HgCd3S3Te [R3m] / DFT (PBEsol) / bulk modulus B 54 GPa
ZnAl$_{2}$SnN$_{4}$ [Pm] / PET-OMAD-S (machine-learned potential) / bulk modulus B 168 GPa